DFT results

When Na6In2As3P (Cm) is calculated with DFT (r2SCAN), the harmonic mean of the directional hole effective masses is 0.331 m0.
When Ga₃TeSe₂ (Cm) is calculated with r2SCAN+D4, the harmonic mean of the directional hole effective masses is 0.315 m0.